Simulation summary

## Mo1 Ru3 (P6_3/mmc), dilute limit of Ti doping
r2SCAN results
solution energy of Ti: -0.61 eV
heat of solution of titanium at its solubility limit: 1.05 eV
V(cell with one Ti solute) − V(pristine cell): 0.3 Å^3

## Co5 Fe2 (C2/m), dilute limit of Ti doping
r2SCAN results
solution energy of Ti: -0.52 eV
heat of solution of titanium at its solubility limit: 0.30 eV
V(cell with one Ti solute) − V(pristine cell): 3.8 Å^3